Simulation summary

At the r²SCAN-D4//ωB97X-D3(BJ) level, the gas-phase dissociation TaCl5(thf) → TaCl5 + THF (thf: tetrahydrofuran) (remark: not checked against measurements) shows a bond dissociation energy at 0 K of 1.07 eV. At the B2GP-PLYP-D3(BJ)//ωB97X-D3(BJ) level, the reaction CHF2Br(g) → CF2Br(g) + H(g) (remark: not checked against measurements) shows a bond dissociation energy at 0 K of 4.17 eV. At the ωB97M-V//ωB97X-D3(BJ) level, the gas-phase dissociation AlMe(nBu) → Al(nBu) + CH3 (remark: not checked against measurements) shows a bond dissociation energy at 0 K of 1.83 eV. At the B2GP-PLYP-D3(BJ)//ωB97X-D3(BJ) level, the gas-phase dissociation SnH2(CO) → SnH(CO) + H (remark: not checked against measurements) shows a bond dissociation energy at 0 K of 2.46 eV. At the ωB97M-V//ωB97X-D3(BJ) level, bond scission in a free Sc(NH2)2 molecule to form Sc(NH2) and NH2 (remark: not checked against measurements) shows a bond dissociation energy at 0 K of 3.79 eV. At the B2GP-PLYP-D3(BJ)//ωB97X-D3(BJ) level, the gas-phase dissociation BH2(OMe) → BH(OMe) + H (remark: not checked against measurements) shows a bond dissociation energy at 0 K of 4.36 eV. At the PBE0-D3(BJ)//ωB97X-D3(BJ) level, the gas-phase dissociation n-Si4H10 → SiH3SiH2SiH2 + SiH3 (parent molecule: tetrasilane) (remark: not checked against measurements) shows a bond dissociation energy at 0 K of 3.10 eV. According to r²SCAN-D4//ωB97X-D3(BJ), the reaction SiCl2(g) → SiCl(g) + Cl(g) (remark: not checked against measurements) has a bond dissociation energy at 0 K of 4.43 eV.